DFT results

RPBE ΔSCF on r²SCAN+rVV10 geometries run on bare (111)-oriented rhodium surface, surface Rh atom (bonded to H and 9 Rh, and to Si of the adsorbate; 0.2 Å above the adsorbate-free surface's top heavy atom) beside reacted SiH(NMe2)3 (split into C6H18N3Si (on Rh) and H (on Rh)), coverage = 1.01/nm2 (remark: its lab check passed, but had no case like this; other products may be lower) finished: Fermi-referenced Rh 3d5/2 XPS binding energy calibrated to a single measured peak = 307.09 eV, XPS chemical shift of Rh 3d5/2 from the substrate component = -0.13 eV